Calculated properties

At the ωB97M-V//r2SCAN+rVV10 level, the ligand transfer F* + AlCl2(CH3) → Cl* + AlFCl(CH3), which hands Cl to a top Al atom (originally bonded to 2 O and 2 F) on amorphous-phase Al2O3, θ(F) = 7.2 nm⁻² (1.11 nm² slab cell) (remark: not checked against measurements; one patch of a glass that a learned potential made; the surface is metastable, as it has a lower form) shows a pre-reaction adsorption energy, negative for a bound state of -1.92 eV, a net reaction energy including product desorption, relative to the separated reactants of -0.03 eV, a reaction energy before product desorption, relative to the separated reactants of -1.47 eV and a desorption energy of the volatile product of 1.44 eV.
At the HSE06-D3(BJ)//r2SCAN+rVV10 with a CCSD(T) cluster correction level, the etch step (*CH2)Si(CH3)3 + H2O(g) → *CH3 + Si(CH3)3(OH)(g) (H2O breaking the last Si-C back bond) on α-cristobalite SiO2(101) with 4.9 single silanols per nm² (1.63 nm² cell) (remark: not checked against measurements) shows a pre-reaction adsorption energy (negative = favorable) of -0.62 eV, an energy of the separated products relative to the separated reactants of -0.69 eV, an energy of the adsorbed products relative to the separated reactants of -1.34 eV and a desorption energy E_des of the volatile product of 0.66 eV.